| formula | space group | case | theory | remark | result |
|---|---|---|---|---|---|
| Mn3GeSn2 | No. 191 | Mg_{Sn} defect, 1 in every 12 substituted | PBEsol | doubtful | cell spin magnetic moment 39.63 μB |
| ordered Cd0.75Hg0.25Se | No. 38 | - | r²SCAN | - | me* 0.05 m_0 |
| intermetallic Ir4Pt4Cu5Ni | No. 1 | - | PET-OMat-S (machine-learned potential) | - | formation energy from the elements 0.02 eV per atom |
| ordered Mg0.5Cd0.5S0.5Se0.5 | No. 156 | Sb_{S} defect (next to 3 Cd and 1 Mg), 1 in every 8 substituted | r²SCAN | - | a-axis lattice constant 4.202 Å; c-axis lattice parameter 13.79 Å; mean distance between the dopant and its 4 nearest neighbours 2.756 Å; per-atom volume change ΔV/V0 2.143 % |
| BiPS | No. 62 | - | HSE06 | - | density of states within about 0.4 eV of the Fermi energy 0.058 states/eV per atom |
| intermetallic MnCo5Ga4 | No. 123 | - | PBEsol | - | net magnetic moment μ 0.47 μB per atom |
| ordered MgSiP0.5As1.5 | No. 5 | In_{Mg} defect, 1 in every 8 substituted | r²SCAN | - | a-axis lattice constant 11.96 Å; lattice constant b 5.923 Å; c-axis lattice parameter 5.889 Å; mean distance between the dopant and its 4 nearest neighbours 2.662 Å; per-atom volume change ΔV/V0 0.505 % |
| intermetallic MnCo4Ga5 | No. 123 | (1 1 0) face, 4.0 Å thick layer | HSE06 | doubtful: it includes the strain energy of another functional's geometry | surface formation energy 0.80 J m-2 |
| HfNbMnCo | F-43m | (110) surface, 4.3 Å film | PBEsol | - | net magnetic moment μ 0.27 μB per atom |
| Pb3Sn2SeTe4 | No. 139 | (1 0 0) face, 4.5 Å thick layer | HISS | - | calculated minimum direct band gap 1.695 eV |
| MgCdZn2Se2S2 | Cm | - | MACE-MPA-0 (machine-learned potential) | - | formation energy from the elements -0.85 eV per atom |
| intermetallic Mg3Sc4Rh | No. 123 | (1 1 0) face, 4.6 Å thick layer | r²SCAN | - | density of states within about 0.2 eV of the Fermi energy 0.904 states/eV per atom; maximum local spin moment 0.033 μB |
| fluorite protactinium dioxide | - | (1 1 1) face, 12.5 Å thick layer | HSE06 | doubtful: it includes the strain energy of another functional's geometry | surface formation energy 1.05 J m-2 |
| In2HfSe3 (indium hafnium selenide) | No. 11 | 2D sheet, layer count 1 | r2SCAN+rVV10 | - | electron affinity 3.69 eV |
| Sc2Pd2Ag | P4/mbm | (100) surface, 14.7 Å film | HISS | - | electron work function 3.37 eV |
| ordered AlP0.5As0.5 | No. 1 | Sb_{As} defect (site 4 of 4), 1 in every 8 substituted | MS-B86bl | - | calculated maximum bandgap in the neighbourhood of the Fermi energy 1.613 eV; calculated HOMO-LUMO gap 1.613 eV |
| Co2Ag2Cu | R3m | neutral Co-on-Ag antisite (next to 6 Ag, 3 Co and 3 Cu), 35-atom cell, from the pure elements | r²SCAN | - | formation energy E_f 0.18 eV |
| Na4CdAs2 (sodium cadmium arsenide) | No. 166 | (11-20) face, 12.8 Å thick layer | r²SCAN | - | IP 3.73 eV |
| Nb2Ni | I4/mcm | (101) surface, 11.4 Å film | LDA | - | density of states within about 0.2 eV of the Fermi energy 1.196 states/eV per atom |
| triiron silicide (Fe3Si) | No. 194 | In_{Si} defect, 16.7% In-doped | PBEsol | - | density of states within about 0.4 eV of the Fermi energy 0.973 states/eV per atom; spin polarization around the Fermi energy -16.08 %; cell spin magnetic moment 34.9 μB; maximum local spin moment 2.016 μB |
| ordered Ta1.5Nb1.5Pt | No. 155 | neutral Pt_{Nb} defect, 32-atom supercell | HSE06 | - | density of states within about 0.4 eV of the Fermi energy 0.677 states/eV per atom |
| GaAl2N2As | P3m1 | neutral N vacancy (site 1 of 4), 48-atom cell | r²SCAN | - | density of states within about 0.4 eV of the Fermi energy 0.128 states/eV per atom |
| intermetallic WPd3 | No. 139 | (1 0 0) face, 7.7 Å thick layer | r²SCAN | - | density of states within about 0.2 eV of the Fermi energy 0.697 states/eV per atom |
| Ca2Rh2Sb (calcium rhodium antimonide) | No. 15 | - | PBEsol | - | density of states within about 0.2 eV of the Fermi energy 0.329 states/eV per atom |